Simulation summary

cubic mercury telluride [F-43m], face: (1 0 0)
functional: r²SCAN+rVV10
Wulff-shape surface energy Σγ_hkl A_hkl/ΣA_hkl: 0.25 J/m^2
Wulff area fraction of the main facet family: 53 %
Wulff shape flatness: 1
particle elongation (Gibbs–Wulff construction): 1
Wulff crystal sphericity: 0.93
energy of formation of a 5 nm nanocrystal: -0.091 eV per atom

SnAl2ZnAs4 [I-4], hydrogen interstitial
functional: r2SCAN
remark: may include the filling of a band
binding energy of an extra hydrogen atom to the host lattice: -1.61 eV

GaMo3Te3 [P63/m]
functional: r²SCAN+rVV10
total magnetic moment per atom: 0.00 μ_B/atom

IrZrSi [Pnma], elements: metals
functional: r2SCAN
minimum site-exchange energy of two unlike atoms: 2.56 eV